Calculated properties

| Formula | Symmetry | System | Theory | Remark | Result |
|---|---|---|---|---|---|
| AlMe2Cl adsorbed on bare NiSi(010), in the setting Pnma, whose b is the shortest axis | - | coverage 0.89 per nm², intact | rev-vdW-DF2 | not checked against measurements; may include a relaxation of the slab itself; the thin slab distorts; the surface is metastable, as it has a lower form; at best metastable, as a reacted form is lower in r2SCAN+rVV10 | adsorption energy relative to half a free dimethylaluminum chloride molecule, [AlMe2Cl]2 -0.96 eV |
| Ia-3 In2O3 containing 1.9×10²¹ La atoms/cm³ in place of 6.25% of the In atoms | - | periodic array of neutral dopants, site beside 6 O, at the undoped r2SCAN lattice, site symmetry 2, no spin-orbit coupling | HSE06 on r2SCAN geometries | not checked against measurements | calculated energy gap of the pure host crystal 2.587 eV |
| the gas-phase dissociative ionization e⁻ + GeF4(OMe2) → GeF3(OMe2) + F⁺ + 2 e⁻ | - | - | ωB97M-V//ωB97X-D3(BJ) | not checked against measurements | thermodynamic threshold energy at 0 K 22.62 eV |
| Ta2N (ditantalum nitride) | P-3m1, trigonal | Cl randomly substituted for N, 6.1 per 100 lattice sites, or 18% of the N sites, atoms at rest, averaged over directions | PBEsol + Kubo-Greenwood | not checked against measurements; many defects may have changed form on relaxing; not fully relaxed | ρ_res 104 micro-ohm cm; ρ_res/c (c = defect concentration) 17 μΩ cm per % of sites |